PBE0-D3(BJ)/SMD//B3LYP-D4 with no outer waters predicts that the aqueous conversion of [Ce(C3H3O4)(OH)(H2O)6]²⁺ (square antiprismatic, singlet, ligand bound by 1 carboxyl O, protonated at carboxyl O) to [Ce(C3H2O4)(H2O)7]²⁺ (tricapped trigonal prismatic, singlet, ligand bound by 2 carboxyl O) (balanced by liquid water; ligand, in any protonation state: malonate) (remark: not checked against measurements) has a standard Gibbs energy change (ΔG°, 25 °C) of 20.3 kJ mol⁻¹.
r2SCAN-D4//PBE0-D3(BJ) predicts that the gas-phase reaction TiCpH(OMe)2 → TiCp(OMe) + MeOH (remark: not checked against measurements) has an enthalpy change of the reaction at 298 K of 256.7 kJ mol⁻¹.
optB88-vdW//r2SCAN+rVV10 gives butylphosphonic acid adsorbed on bare Pt(111) (1.07 nm² cell) (remark: not checked against measurements; its electronic state is in doubt) a molecular adsorption energy, E(surface + molecule) − E(surface) − E(molecule) of -1.41 eV.
r2SCAN ΔSCF on r2SCAN+rVV10 geometries gives a Si atom (in Cl2Si; bonded to 2 Cl, and to 2 O of the surface) of reacted SiCl4 (split into Cl2Si (on O) and 2 × Cl (on Al)) on bare amorphous Al2O3 (coverage 0.90 per nm²) (remark: not checked against measurements; one small patch, and a learned potential made the glass; other products may be lower) a Si 2p3/2 XPS peak shift in binding energy, referenced to Si with 4 bonded Cl neighbours in SiCl4 vapour of -0.47 eV, an initial-state component of the Si 2p3/2 binding energy shift with respect to Si coordinated by 4 Cl atoms in gaseous SiCl4 of 0.13 eV and a core-hole screening part of the Si 2p3/2 CLS relative to Si coordinated to 4 Cl in an isolated SiCl4 molecule of -0.60 eV.
optB88-vdW//PBE0-D3(BJ) gives the gas-phase reaction Al(EtCp)Cl2 → AlCl2 + EtCp (remark: not checked against measurements) a molar reaction enthalpy at 298 K of 296.9 kJ mol⁻¹.
r2SCAN+rVV10 predicts that Al-Ta co-doped m-HfO2 (P21/c), 6.25 cat% Al and 6.25 cat% Ta (in-plane lattice fixed to the polar phase's (001) plane at 0% biaxial strain, most stable orientation of this phase, one Hf28Al2Ta2O64 special quasirandom structure) has an effective number of nearest neighbors of O of 3.4 and a d_mean(O), bond length of 2.107 Å.
TASK predicts that a near-interface Si dangling bond backed by three N, Si3N4 on the polar faces of GaN (5.1 Å from the N-face GaN (000-1) interface (interface 2) into the amorphous Si3N4) (remark: one site in one model; the glass itself may hold the carrier; the same calculation in HSE06 missed its lab check) has an E(0/-1) − E_V, with E_V of GaN of 2.77 eV.
PBEsol ΔSCF on r2SCAN geometries predicts that a vacant P site in cubic GaP (charge +1, atom: Ga with 3 P at 2.38 to 2.44 Å, 2.1 Å from the defect) (remark: such values missed their lab check, which had only other elements) has a Ga 2p core-level shift relative to the perfect crystal of 0.06 eV.
RPBE gives a vacant Ti site neighboring Ti-site Ni in C54-Si2Ti (in the lowest-energy configuration along its migration path) (remark: not checked against measurements) a V_rel of -9.5 Å^3.
GGA-PBEsol gives a Ta(210) slab (Im-3m, cubic) (vicinal to (110), no surface reconstruction) (remark: not checked against measurements) a workfunction of 4.18 eV. When Ta (Im-3m) is measured, the work function is 4.12 eV (thermionic cathode material).
r2SCAN+rVV10 gives FE PbTiO3 (tetragonal, P4mm, (001) orientation) between the Ru-terminated faces of two RuAl(001) electrodes shorted together (t_FE = 17 cation layers, TiO2-terminated, RuAl (CsCl type) strained to the FE lattice, sharp interfaces, single domain) (remark: not checked against measurements; the electrode is strained by up to 8.0%; carriers spilled into the film in r2SCAN+rVV10, so barriers and fields reflect a pinned band edge, not the interface) a fraction of the bulk out-of-plane polarization retained at the center of the film of 85 %.
RPA predicts that the Σ11 (113)[1-10] symmetric tilt grain boundary in rock-salt MgO (remark: not checked against measurements; a coarse k-mesh) has a grain boundary formation energy of 2.826 J m⁻².
ωB97X-D3(BJ) gives gaseous HfCl3(OSiH3)⁺ (doublet, cation of: trichloro(siloxo)hafnium) a Hf Hirshfeld charge of 0.79 e, a Hirshfeld charge q(Cl) per atom of -0.11 e, a Hirshfeld charge on the siloxo ligand of 0.55 e, a net Hirshfeld spin population at the Hf site of 0.00, a Hirshfeld spin population on each Cl atom of 0.00 and a Hirshfeld spin population on the siloxo ligand of 0.99.
HSE06-D3(BJ)//r2SCAN+rVV10 gives the reaction H* + H* → H2(g) (recombinative desorption) at neighbouring atoms of two dimers in one row (Ge-H and Ge-H) on otherwise clean Ge(001)-2×1 having one C atom as dimer partner of the first atom (2.56 nm² slab cell) (remark: r2SCAN+rVV10 missed its lab check on barriers; a spin crossing wasn't calculated; a structure isn't fully relaxed; its electronic state is in doubt) a barrier for the back reaction of the adsorbed products of 0.51 eV.
ωB97X-D3(BJ) predicts that gaseous GeH2(vinyl)⁺ (singlet, cation of: dihydrido(vinyl)germanium) has a centre-to-ligand Ge–H distance of 1.518 Å, a centre-to-ligand Ge–C distance of 1.860 Å, a minimum C-Ge-H angle of 118 degrees, a largest angle subtended at Ge by C and H of 123 degrees and a H–Ge–H interatomic angle of 119 degrees.
r2SCAN+rVV10 gives polar orthorhombic (Pca21) Hf0.5Zr0.5O2 with Sc on 12.5% of the cation sites and compensating vacancies on 3.12% of the O sites ((111) film, -2% biaxial strain, Hf14Zr14Sc4O62 SQS cell, single domain, axis 1 = long axis, axis 3 ∥ P (fluorite reference)) (remark: not checked against measurements; the polar phase is strongly distorted) a stiffness matrix element C44 of 63 GPa, a stiffness matrix element C55 of 63 GPa and a stiffness matrix element C66 of 91 GPa.
a collision-limit estimate on ωB97M-V//PBE0-D3(BJ) predicts that the gas-phase reaction TaF2Cl3 → TaFCl3 + F (remark: not checked against measurements) has an upper-limit estimate of log10(k_∞ / s⁻¹) at T = 200 °C of -40.2, an upper-limit estimate of log10(k_∞ / s⁻¹) at T = 300 °C of -30.0 and an upper-limit estimate of log10(k_∞ / s⁻¹) at T = 400 °C of -22.9.
GGA-PBEsol gives a H interstitial in hexagonal close-packed Ru (in the lowest-energy configuration along its migration path) (remark: this method missed its lab check) a V_rel of 2.2 Å^3.
one-shot HSE06 on r2SCAN+rVV10 orbitals and geometries gives a substrate-free TiO2 film (tetragonal rutile, P42/mnm) with (100) orientation and 6 layers of cations (under +2% biaxial strain, clean surfaces) (remark: not checked against measurements; one-shot gaps come out too wide in this compound; the k-mesh can miss a band edge) an E_ea averaged over the two sides of 4.32 eV and a theoretical band gap (counting any surface states) of 4.19 eV.
r²SCAN gives Zr-site Sr in m-O2Zr (charge -2, atom: Zr with 7 O at 1.95 to 2.29 Å, 4.0 Å from the defect) a net Bader charge on Zr in the ground state of 2.63 e and a Δq_Bader(Zr) relative to the pristine bulk of -0.03 e.
r2SCAN+rVV10 gives the reaction SiHCl3(g) → SiCl3* + H* (dissociative adsorption) at two neighbouring rebonded atoms at a step's foot (bare Si and bare Si) on otherwise H-saturated Si(001)(2×1) containing rebonded SB steps (4.73 nm² slab cell) a ZPE(TS) − ZPE(adsorbed state) of -0.04 eV, a zero-point vibrational contribution to the energy of the activated complex, relative to the separated reactants of -0.04 eV, a change in zero-point energy on adsorption, before reaction of 0.00 eV and a zero-point vibrational energy (ZPVE) correction to the reaction energy of the product relative to the separated reactants of 0.01 eV.
r2SCAN+rVV10 gives tricarbonyl(trimethylenemethane)ruthenium adsorbed on a full inhibitor layer of methanesulfonic acid (bound by MeSO3H + OH* → CH3SO3* + H2O; 0.7 per nm²) on model SiOCH: methylated a-SiO2, 2.8 Si-CH3 nm⁻², 1.4 OH nm⁻² (lateral cell area: 1.45 nm²) (remark: one patch of a glass that a learned potential made; the slab may have a lower form) a minimum H(molecule)–Si(surface) distance of 2.92 Å, a Δz of the precursor's Ru from the undisturbed layer's top heavy atom, positive above it of 0.9 Å and a net charge of the adsorbed molecule by Bader charge analysis of 0.00 e.
transition-state theory on optB88-vdW//r2SCAN+rVV10 (no better than guessing on published processes) predicts that the initial uptake of MoCl5 after the inhibitor pyridine (100 Pa; a full layer wherever it stays) on clean Mo(110) versus hydroxylated monoclinic ZrO2(-111) with bridging OH at 4.5 per nm² (precursor pressure at the surface 10 Pa) (remark: r2SCAN+rVV10 missed its lab check on sticking probabilities; first steps on ideal surfaces, not a film's selectivity; the limits are for a further step that takes 1 s or no time; this approach missed its lab check on selectivity; uptake on Mo(110) may be too high; uptake on ZrO2 may be too high) has a lower bound on the uptake rate on Mo(110) relative to that on ZrO2 at 400 °C, as log10 of -6.7, a lower bound on the uptake rate on Mo(110) relative to that on ZrO2 at 550 °C, as log10 of -8.7, an upper limit of the common logarithm of the uptake rate on Mo(110) divided by that on ZrO2, 400 °C of 0.0 and an upper limit of the common logarithm of the uptake rate on Mo(110) divided by that on ZrO2, 550 °C of 0.0.
rev-vdW-DF2 gives adsorbed CH3CHCH2 on ε-TaN(10-11) (N termination) (remark: this method missed its lab check on binding energies) an adsorption Gibbs free energy ΔG_ads(T, p) at T = 200 °C and p = 10 Pa, harmonic approximation of -0.74 eV, an adsorption Gibbs free energy ΔG_ads(T, p) at T = 300 °C and p = 10 Pa, harmonic approximation of -0.45 eV and an adsorption Gibbs free energy ΔG_ads(T, p) at T = 400 °C and p = 10 Pa, harmonic approximation of -0.18 eV.
LAK on r2SCAN geometries predicts that an O atom (neighbours Zn at 1.93 Å (which has 3 O), Zn at 2.02 Å (4 O), In at 2.17 Å (6 O), In at 2.31 Å (6 O); 2.81 Å from the defect) at an O vacancy (charge +1; the missing O was bonded to 4 Zn; nearest metals Zn at 1.9 Å, Zn at 1.9 Å, Zn at 2.0 Å, Zn at 2.4 Å and Zn at 3.4 Å) in non-crystalline In-Zn oxide of metal composition In:Zn = 1:2 (remark: not checked against measurements; a learned potential made the glass; it may ionize in a larger cell; this form is never the stable one in HSE06) has a ¹⁷O a_iso of -43.4 MHz, a principal ¹⁷O hyperfine coupling constant of smallest magnitude of -36.0 MHz, an oxygen-17 principal hyperfine parameter A of intermediate magnitude of -36.3 MHz and a ¹⁷O hyperfine tensor eigenvalue of greatest magnitude of -58.0 MHz.
a mean-field microkinetic model on rev-vdW-DF2 (worse than guessing on published processes) gives thermal ALD of Ni2Si on the Ni-terminated (100) face of δ-Ni2Si (b axis shortest, c axis longest) with Ni(PF3)4 in the first half-cycle and Si2H6 in the second (doses: 10 Pa for 2 s then 100 Pa for 10 s, with 5 s purges) (remark: this model missed its lab check; growth from the precursor alone may be false; saturation is unsure, as dense layers rebuild the surface; unlimited, CVD-like growth from an endless supply of gas, off the film's composition) a net Ni GPC at 200 °C of 0.23 atoms/nm², a net Si GPC at 200 °C of 0.45 atoms/nm², a net Ni GPC at 300 °C of 0.23 atoms/nm², a net Si GPC at 300 °C of 0.46 atoms/nm², a net Ni GPC at 400 °C of 0.24 atoms/nm² and a net Si GPC at 400 °C of 0.47 atoms/nm².
r2SCAN-D4//ωB97X-D3(BJ) gives the CuCl⁻ + OH channel of dissociative attachment to CuCl(OH) in the gas phase (remark: not checked against measurements; the double hybrid and the other functionals disagree) a thermodynamic threshold (T = 0 K) of 1.48 eV.
CCSD(T)//ωB97X-D3(BJ) gives the reaction YCl2I(g) + e⁻ → YClI(g) + Cl⁻(g) (remark: not checked against measurements) a thermodynamic threshold (T = 0 K) of 1.80 eV.
PBE0-D3(BJ)//ωB97X-D3(BJ) gives H⁺ fragment ion production via e⁻ + InH3(OH2) → InH2(OH2) + H⁺ + 2e⁻ in the gas phase (remark: not checked against measurements) a thermodynamic threshold (T = 0 K) of 16.62 eV.
ωB97M-V//ωB97X-D3(BJ) gives O⁺ fragment ion production via e⁻ + TeOF → TeF + O⁺ + 2e⁻ in the gas phase (remark: not checked against measurements) a thermodynamic threshold (T = 0 K) of 17.54 eV.
LAK + Landauer transport gives the a fault with a vector of about [0.61 -0.59 0.55], which began as the antiphase boundary on (2 3 1) with displacement vector 1/2[1 -1 1] in CsCl-type RuAl (remark: the same calculation in r2SCAN missed its lab check on pure metals' clean boundaries; it slid to another displacement vector as it relaxed) a RA of 1.53 fΩ m², a mean electron reflection probability of 67.6 % and a G/A (Landauer) of 0.4422 ×10¹⁵ S/m².
one-shot HSE06 on r2SCAN+rVV10 orbitals and geometries predicts that a free-standing (010) film of 6 cation layers cut from monoclinic (P21/c) Hf0.5Zr0.5O2 (Hf and Zr in alternate planes, with 1 H2O taken up on each face per 27 Å² cell) (remark: not checked against measurements; sensitive to the arrangement of H) has a change in ionization potential relative to the bare film (from the bulk VBM, averaged over both surfaces) of -1.18 eV.